amorphous InGaZnO$_{4}$, Ga atom (bonded to 4 O; 2.98 Å from the defect) at an O vacancy holding one H (charge +1; as H on metal; the missing O was bonded to 1 In and 2 Zn; nearest metals Zn at 2.0 Å, In at 2.1 Å, Zn at 2.3 Å, Ga at 2.8 Å and Ga at 3.0 Å) by DFT-r2SCAN (remark: not checked against measurements; a learned potential made the glass; without the cell's charged background, about 0.2 eV higher per unit of positive charge; with the core hole its sign may differ) → Ga 1s BE shift (initial state only) vs. mean Ga BE of the defect-free film 0.21 eV, ΔE$_{B}$(Ga 1s, initial state) with respect to the same site in the defect-free cell 0.07 eV